4H-SiC, Cᵢ–Fᵢ center, 4H polytype, charge -2, spin 1/2, about Cs symmetry, nucleus: C with 4 Si at 1.84 to 1.90 Å, 2.64 Å from the atom with the most spin, mean of 2 alike / HSE06 / smallest-magnitude principal value of the ¹³C hyperfine tensor: 57.5 MHz / middle principal component of the carbon-13 HFC tensor (ordered by magnitude): 57.9 MHz / principal ¹³C hyperfine coupling constant of largest magnitude: 72.3 MHz / part of the ¹³C hyperfine constant a_iso due to core-electron spin polarization: -3.91 MHz